When Ca substituting for Gd in GdP₅ (space group No. 11) (on 1 of 6 sublattice sites) is calculated with DFT (r2SCAN) (remark: doubtful), the total spin magnetic moment of the cell is 35.08 μ_B and the maximum site-projected spin moment is 7.071 μ_B.